r2SCAN+U+rVV10 gives O5SbV in #92 a volume of 15.4 Å³/atom. r²SCAN predicts that Co4Ge2Si2Zr3 in #71 has a net moment of 0.00 μB/atom. Experimentally, CoSbSe (marcasite type, Pnnm) has a density of 7.68 g/cm³ (298 K, X-ray density). r2SCAN+D3 predicts that CoSbSe in #31 has a density of 7.88 g/cm³, an energy above competing phases of -62 meV/atom and a states at Fermi level of 0.10 per eV per atom. r2SCAN+rVV10 gives O8Ti3Zn2 in #186 a bulk modulus of 169 GPa. r2SCAN+rVV10 predicts that In15Se14 in R-3 has a bulk modulus of 17 GPa. r2SCAN, quasi-harmonic to first order gives C27SmTa26 in #164 a mean linear thermal expansion at 300 K by r2SCAN of 6.5 10⁻⁶/K, a mean linear thermal expansion from 300 to 1000 K by r2SCAN of 7.5 10⁻⁶/K, a mean Grüneisen parameter at 300 K by r2SCAN of 2.25 and a thermal pressure coefficient at 300 K by r2SCAN of 6.23 MPa/K. r²SCAN gives C2TlZr3 in #194 a shear modulus of 97 GPa and a Young's modulus of 239 GPa. HSE predicts that CuPuOS in P4/nmm has a theoretical least direct gap of 1.57 eV. r2SCAN+rVV10 predicts that Al2As2Ca in #194 has an energy of formation of -0.82 eV/atom. r2SCAN+rVV10 gives Na3Se4V in #19 a volume of 24.7 Å³/atom. r²SCAN gives a (110)-oriented surface of D022 Ni3Ta in #139 (NM calculation) a work function of 4.56 eV. band alignment in G0W0 (on r2SCAN's bands) predicts that the (001) surface of Pb2TiO4 in P42/mbc (atoms: as cut, against: water) has an ionisation energy by G0W0 of 6.01 eV, an electron affinity by G0W0 of 3.07 eV, a margin for making hydrogen at pH 7 by G0W0 of 0.95 eV, a margin for making oxygen at pH 7 by G0W0 of 0.76 eV and a limiting margin for splitting neutral water by G0W0 of 0.76 eV. r2SCAN+rVV10 predicts that AsClHg3S4 in #186 has a bulk modulus of 36 GPa. r²SCAN predicts that a (102)-oriented surface of CaCuFS in #129 has a surface energy of 0.58 J/m2. r²SCAN gives defect chalcopyrite cobalt thiogallate a volume of 20.7 Å³/atom. r²SCAN predicts that Cu2O15V6 in #2 has an energy of formation of -2.29 eV/atom. r2SCAN+rVV10 gives a (112)-oriented surface of Ba3Ge16Ir4 in #139 a surface energy of 1.03 J/m2. r²SCAN predicts that ordered Mg0.5Hg0.5O in #194 has a volume of 13.3 Å³/atom. r²SCAN predicts that Li3Nb2O6V in #63 has a bulk modulus of 169 GPa. r²SCAN gives NNbOSr in #186 a density of 6.74 g/cm³, an energy above competing phases of 349 meV/atom and a cohesive energy of 5.77 eV/atom. HSE predicts that Ba3OTe2 in #62 has a theoretical least direct gap of 2.62 eV. r²SCAN gives W7Si14N28F in P-6 a density of 6.45 g/cm³, an energy above competing phases of 40 meV/atom, a cohesive energy of 6.24 eV/atom and a states at Fermi level of 0.05 per eV per atom. GGA-PBEsol gives Ti4Ta2PbC4Sb3 in P-3m1 an energy of formation of -0.66 eV/atom. r2SCAN+U predicts that Cr2GeSb4O13 in Cc has an energy of formation of -1.74 eV/atom.